With PBE0-D3(BJ)/SMD//B3LYP-D4, we obtain for aqueous-phase scission of the indium–oxygen bond in InCl2(H2O)-OIn(OH)2(H2O) (a molecular model for In2O3) by HCl (3 extra explicit H2O, [preassociated etchant] = 1 M, via initial coordination of the entering group to the metal) (remark: this method missed its lab check; the metal has fewer neighbors than in many solids, so may react far more easily than its film; the metal may hold too few waters; ωB97M-V's barriers on metals are below measured ones; forms with a further bridge, which can be much lower, were left out) a Gibbs energy barrier at 25 °C (largest rise from the reactants or any minimum reached first) of 33.1 kJ/mol and a log10 of the Eyring rate per bond in s⁻¹ (25 °C, 1 mol/L of preassociated etchant) of 7.0.
With DD-RSH-CAM, we obtain for Mg_Si in zirconium(IV) silicate (ZrSiO4) (I4_1/amd, #141) (remark: this charge state isn't settled) a distance from the Mg atom to its nearest neighbour, O (charge +4) of 1.90 Å, a displacement of the Mg atom from the lattice site (charge +4) of 2.17 Å, a distance from the Mg atom to its nearest neighbour, O (charge +3) of 1.82 Å, a displacement of the Mg atom from the lattice site (charge +3) of 1.97 Å, a distance from the Mg atom to its nearest neighbour, O (charge +2) of 1.82 Å and a displacement of the Mg atom from the lattice site (charge +2) of 1.73 Å.
With GGA-PBEsol, we obtain for a 2-atom Mn cluster on θ-TaN(0001) with a full layer of NH in the sites of the next N (remark: an idealized termination; the same calculation in r2SCAN+rVV10 missed its lab check; reactions weren't searched for, so a lower one may exist) an energy of a form that breaks surface bonds, relative to the lowest intact form of -1.23 eV.
Calculations on RuH2(PF3)4* + H* → RuH(PF3)4* + H2* on Al-terminated RuAl(100) with a H precoverage of 13.6 per nm² (1.61 nm² of surface per periodic cell) with rev-vdW-DF2 (remark: this method missed its lab check on clean surfaces' barriers; an adsorbed state may be short-lived; it may split as it lands) yield an activation barrier from the separately adsorbed reactants of 0.29 eV.
Calculations on one nitrogen atom introduced into the amorphous Ru37Ta37N26 structure (no ZPVE, mean of per-cell values) with PBEsol on rescaled r²SCAN geometries (remark: not checked against measurements; exchange with the host's own atoms wasn't searched, and may be easier; for H in metallic glasses such barriers are mostly above the measured ones; a learned potential made the glass) yield an activation energy of permeation (per atom, from N2 gas) of 0.71 eV and an activation energy of diffusion of 2.10 eV.
Calculations on the reaction O-Si(SiCl3)(OH)2* + H2O → O-Si(OH)3* + SiHCl3 (co-reactant's ligand exchange; following O-H* + Si2Cl6 → O-Si(SiCl3)Cl2* + HCl and then O-Si(SiCl3)Cl2* + H2O → O-Si(SiCl3)Cl(OH)* + HCl and then O-Si(SiCl3)Cl(OH)* + H2O → O-Si(SiCl3)(OH)2* + HCl; the grafted Si is bonded to one O of the surface; SiCl3 = trichlorosilyl) on α-cristobalite SiO2(101) with 4.9 single silanols per nm² (1.63 nm² cell) with HSE06-D3(BJ)//r²SCAN+rVV10 (remark: r2SCAN+rVV10 missed its lab check on barriers; a higher saddle may lie on the way) yield an activation barrier (from the adsorbed state) of 1.14 eV, a transition-state energy (relative to the separated reactants) of 0.38 eV and a reverse barrier (from the adsorbed products) of 1.81 eV.
Calculations on the F_O-N_O complex in cubic yttrium sesquioxide (charge -1, spin 1/2, about C1 symmetry, nucleus: F with 4 Y at 2.30 to 2.46 Å, part of the defect, 2.32 Å from the atom with the most spin) with HSE (remark: this charge is never the stable one; in a test radical the isotropic part was over 25% off the all-electron value) yield a principal ¹⁹F hyperfine value (smallest in size) of 191 MHz, a principal ¹⁹F hyperfine value (middle in size) of 194 MHz, a principal ¹⁹F hyperfine value (largest in size) of 280 MHz and a core-polarization part of the isotropic ¹⁹F hyperfine coupling of -15.1 MHz.
With r²SCAN+rVV10, we obtain for near-interface oxygen vacancy in a-HfO2/a-SiO2, structural model 2 (5.4 Å into the amorphous HfO2 from interface 1, total charge 0, reaction: among the atoms of the O vacancy + H2, a step that breaks Hf-H, Hf-H, Hf-H and Hf-O and forms Hf-H, Hf-H, Hf-O, Hf-H and Hf-O) (remark: one path at one site in one model; a more direct path may be much lower; not checked against measurements) a forward barrier of 1.17 eV and a reverse barrier of 1.21 eV.